{"formula": "rhombohedral ordered In₀.₅Ga₀.₅Te", "sg": "R-3m", "xc": "DFT (PBEsol)", "DOS within ~0.4 eV of EF [states/eV per atom]": 0.419}